First-principles data

crystal & space group & case & theory & remark & result \\
\hline
WTe2 & - & indium substituting for tungsten in a sheet, 8.33% In-doped & LDA & - & net spin moment of the cell 0.992 μB; largest spin moment on one atom 0.084 μB \\
DyLaCdZn & F-43m & (110) surface, 5.2 Å film & LDA & - & density of states within about 0.2 eV of the Fermi level 3.256 states/eV per atom; spin polarisation near the Fermi level -61.05 %; largest spin moment on one atom 4.512 μB \\
AlGaAs2 & #26 & neutral aluminum vacancy, relative to the pure elements, supercell of 32 atoms & PBE+D3(BJ) & doubtful: it includes the strain energy of another functional's geometry & defect formation energy 3.9 eV \\
VTaP2 (010) surface & #44 & thickness t = 4.9 Å & PBE & - & density of states within about 0.2 eV of the Fermi level 0.880 states/eV per atom \\